Calculated properties

Crystal & Symmetry & Functional & Surface energy σ [J m⁻²] \\
\hline
(100)-oriented Sc$_{3}$As$_{2}$ surface & Pnma & r2SCAN & 1.11 \\
(011)-oriented Sn$_{2}$CuCoSc$_{2}$ surface & Pmc2$_{1}$ & r2SCAN+rVV10 & 1.33 \\